Simulation summary

compound	system	theory	remark	zero-point energy [eV]
gaseous CoCp(CO)(N2)⁻	doublet, anion of: carbonyl(cyclopentadienyl)(dinitrogen)cobalt	ωB97X-D3(BJ)	the ion is at best metastable	2.642
gaseous Zr(OtBu)3	name: tris(tert-butoxo)zirconium	ωB97X-D3(BJ)	-	10.283